Computed values

K2ZrTeS2 (Cmcm) by r2SCAN+rVV10 → average Bader charge of K 0.83 e, average Bader charge of Zr 2.00 e, average Bader charge of Te -1.14 e, average Bader charge of S -1.26 e
La2Pd4Ge3P (P-4m2) by r2SCAN → average Bader charge of La 1.62 e, average Bader charge of Pd -0.63 e, average Bader charge of Ge -0.06 e, average Bader charge of P -0.53 e
La3ScSb4 (P2/c) by r2SCAN+rVV10 → average Bader charge of La 1.57 e, average Bader charge of Sc 1.62 e, average Bader charge of Sb -1.59 e
Pr2NiO4 (P42/ncm) by r2SCAN+U → average Bader charge of Pr 2.16 e, average Bader charge of Ni 1.26 e, average Bader charge of O -1.40 e
Cu6FeGeSe8 (F-43m) by r2SCAN → average Bader charge of Cu 0.48 e, average Bader charge of Fe 1.01 e, average Bader charge of Ge 0.97 e, average Bader charge of Se -0.61 e
Ba3(BO3)As (P63/mmc) by r2SCAN → average Bader charge of Ba 1.46 e, average Bader charge of B 2.39 e, average Bader charge of As -1.96 e, average Bader charge of O -1.61 e
HfZrCoAs (P21/m) by r2SCAN → average Bader charge of Hf 1.51 e, average Bader charge of Zr 1.47 e, average Bader charge of Co -1.44 e, average Bader charge of As -1.54 e
Mg2Ni (I4/mcm) by r2SCAN → average Bader charge of Mg 1.39 e, average Bader charge of Ni -2.78 e
Y2NbRu5B2 (P4/mbm) by r2SCAN → average Bader charge of Y 1.62 e, average Bader charge of Nb 1.10 e, average Bader charge of Ru -0.72 e, average Bader charge of B -0.38 e
Mn2NbAl (P4/mmm) by r2SCAN → average Bader charge of Mn -0.44 e, average Bader charge of Nb 0.46 e, average Bader charge of Al 0.42 e
SrCoRhP2 (I-4m2) by r2SCAN → average Bader charge of Sr 1.44 e, average Bader charge of Co 0.25 e, average Bader charge of Rh -0.34 e, average Bader charge of P -0.67 e
Sc12CuIn3 (P4/mmm) by r2SCAN → average Bader charge of Sc 0.87 e, average Bader charge of Cu -2.50 e, average Bader charge of In -2.43 e
BaPdAl4 (Pmma) by r2SCAN → average Bader charge of Ba 1.15 e, average Bader charge of Pd -3.75 e, average Bader charge of Al 0.65 e
AgZn5 (Amm2) by r2SCAN → average Bader charge of Ag -0.32 e, average Bader charge of Zn 0.06 e
C16H16Ag2F6N2O6S4 (P-1) by r2SCAN+rVV10 → average Bader charge of Ag 0.59 e, average Bader charge of C 0.33 e, average Bader charge of O -1.39 e, average Bader charge of N -1.29 e, average Bader charge of H 0.08 e, average Bader charge of S 1.79 e
LaNi2Ir (R3m) by r2SCAN → average Bader charge of La 1.54 e, average Bader charge of Ni -0.23 e, average Bader charge of Ir -1.07 e